DFT results

r²SCAN+rVV10 gives a gain peak (mostly the symmetric B-H stretch of BH2 bonded to two Si) in the infrared difference spectrum (after less before, reacting groups only, field normal to the surface, 20 cm-1 line width) of the step B2H6(g) → BH3* + BH3(g) (at the two atoms of one dimer (bare Si and bare Si)) on otherwise H-covered Si(001)-2×1 (2.4 nm² cell) (remark: not checked against measurements; this method's intensities are noisy on Si and Ge, and weak ones by twofold or more; the product may have lower forms) an infrared intensity gained (per cell, as that of one line of the same height) of 29 km/mol. r²SCAN+rVV10 predicts that a gain peak (mostly the rock of CH3 bonded to N) in the infrared difference spectrum (after less before, reacting groups only, field normal to the surface, 20 cm-1 line width) of the step O-H* + Hf(NEtMe)4 → O-Hf(NEtMe)3* + HNEtMe on α-cristobalite SiO2(101) with 4.9 single silanols per nm² (1.6 nm² cell) (remark: not checked against measurements; the product may have lower forms) has an infrared intensity gained (per cell, as that of one line of the same height) of 18 km/mol.